Computed values

At the HSE06+SOC level, 2H-WSe₂ shows an intrinsic thermopower at 600 K of -166 μV K⁻¹.
According to r2SCAN, Y2ScZnC (P4/mmm) has a Drude plasma energy ħΩ_p of 1.55 eV, a √⟨v_F²⟩ of 1.79 ×10⁵ m/s, a ρλ of 43.1 ×10⁻¹⁶ Ω m², a minimum plasma energy ħω_p of 1.31 eV, a Drude plasma energy (maximum over directions) of 1.94 eV and a ρλ along the most favorable axis of 31.6 ×10⁻¹⁶ Ω m².
According to r2SCAN+rVV10 shifted to the HSE06 gap, the rubidium erbium tin telluride RbErSnTe₃ (P2₁/m) (remark: 4f levels left out) has a linear absorption coefficient (direct transitions, 589 nm) of 20 per μm.
According to r2SCAN+rVV10, Zn₂Sn₂Sb₃P (C2) has a √⟨u_a²⟩ of Zn at 298 K of 0.120 Å, a square root of the b-axis mean-square displacement of Zn at 298 K of 0.119 Å, an rms thermal displacement of Zn atoms parallel to c at 298 K of 0.120 Å, a √⟨u_a²⟩ of Sn at 298 K of 0.102 Å, a square root of the b-axis mean-square displacement of Sn at 298 K of 0.105 Å and an rms thermal displacement of Sn atoms parallel to c at 298 K of 0.106 Å.